Calculated properties

Task: estimate the PET-MAD-S 1.6+D3(BJ) (machine-learned potential) result for Ga2BN2As (Imm2).
Answer: volume 12.0 Å³/atom

Q: What does r2SCAN give for Ga4BP5 (I-4m2)?
A: The volume is 18.4 Å³/atom.

Task: estimate the HSE06 result for HfSn2 (Cmcm).
Answer: volume 22.6 Å³/atom

Task: estimate the PBEsol result for VRu2 (Immm) (+0.8% biaxial strain in the (100) plane).
Answer: volume 13.4 Å³/atom

Task: estimate the vdW-DF-cx result for NbNi2Ga (P4/mmm).
Answer: volume 13.0 Å³/atom

Q: What does PBEsol give for Ag2CdGeTe2Se2 (C2) (-1.5% biaxial strain in the (100) plane)?
A: The volume is 28.0 Å³/atom.

Q: What does HISS give for NaCaLaCl6 (P3)?
A: The volume is 23.6 Å³/atom.

Task: estimate the LDA result for Mo2SSe2Te (Pm) (-2% biaxial strain in the (001) plane).
Answer: volume 19.4 Å³/atom